DFT-r2SCAN run on amorphous InGaZnO4 (cooled at 3 K/ps), O atom (bonded to 1 In, 1 Ga and 1 Zn; 3.20 Å from the defect) at interstitial H (charge -1; as a hydroxyl; nearest metals In at 2.3 Å, Ga at 2.5 Å, In at 2.5 Å, Ga at 2.8 Å and Zn at 3.0 Å) (remark: not checked against measurements; a learned potential made the glass; metals trap two of the electrons, and in HSE06 such forms are almost never as stable as charge +1; without the cell's charged background, about 0.2 eV higher per unit of positive charge; with the core hole its sign may differ) finished: initial-state ΔBE(O 1s) vs. the O mean in the defect-free film = -0.25 eV, defect-induced initial-state shift in the O 1s binding energy of the same atom = 0.03 eV